First-principles data

## monoclinic FrAg2CuTe2 in C2/m
HSE results
remark: doubtful: it relaxed to a cell whose proportions differ from the given one's by over 8%
volume: 40.7 Å³/atom

## GeSi5 in C222
r²SCAN results
lattice constant a: 5.476 Å
lattice constant b: 16.43 Å
lattice constant c: 5.476 Å

## PbGe2Br6, neutral vacancy on the bromine sublattice (next to 3 Ge) in a sheet, 27-atom cell
HISS results
electron affinity: 4.42 eV

## cubic Ni4CuIn in F-43m, neutral vacancy on the indium sublattice, 24-atom cell, from the pure elements
SCAN results
remark: not the ground state; doubtful: it includes the strain energy of another functional's geometry
formation energy: 2.94 eV

## (100) tetragonal Pt2PdNi6 surface in P4_2/mnm, 15.3 Å film
optPBE-vdW results
work function: 5.02 eV

## hexagonal Pt2Sn3 in P6_3/mmc, tungsten substitutional on tin (10-fold site), 16.7% W
HSE results
density of states within about 0.4 eV of the Fermi level: 0.361 states/eV per atom

## monoclinic BiNbO4 (bismuth niobate) in C2/c, tungsten substitutional on niobium, 1 in 4
r²SCAN results
remark: doubtful: differences from other cells or methods may come from unequal k-meshes, smearings or other settings
largest spin moment on one atom: 0.450 μB

## orthorhombic Sc2IrInO8 in Cmmm, neutral lithium in an interstitial position, 24-atom cell, from the pure elements
LDA results
remark: doubtful: it includes the strain energy of another functional's geometry
formation energy: -3.45 eV

## rhombohedral HfZr2Ti4N7 in R3m, boron substitutional on nitrogen (site 7 of 7), 4.76% B
r2SCAN+SOC results
density of states within about 0.4 eV of the Fermi level: 0.361 states/eV per atom

## MgCoO3 in R-3
PBEsol+DMFT results
largest lasting moment of a d shell in the paramagnet: 0.977 μB
largest instantaneous moment of a d shell: 1.544 μB

## rhombohedral BaPb2C2O6F2 in R-3m, 2D form, 1 layer
BEEF-vdW results
ionization potential: 5.46 eV

## (100) tetragonal MgNd2Ni2 surface in P4/mbm, 3.7 Å film
PBEsol+SOC results
work function: 2.49 eV

## (100) tetragonal BaMgAgGe2 surface in I-4m2, 4.5 Å film
r²SCAN results
work function: 2.76 eV

## orthorhombic TiTaNbMo6 in Fmm2, hafnium substitutional on niobium, 1 in 4
optB88-vdW results
remark: doubtful: it includes the strain energy of another functional's geometry
substitution energy: 0.30 eV

## (101) tetragonal FePt5Zn4 surface in P4/mmm, 11.1 Å film
GGA-PBEsol results
work function: 4.52 eV

## tetragonal YZnSbO in P4/nmm, neutral vacancy on the antimony sublattice, 32-atom cell, from the pure elements
GGA-PBEsol results
formation energy: 1.15 eV